1. added carbon atom in amorphous Ta36Si14N50, energetically preferred site, mean of the cells: r2SCAN meta-GGA (remark: a learned potential made the glass) distance from C to the nearest host atom 1.88 Å, coordination number of C 4.7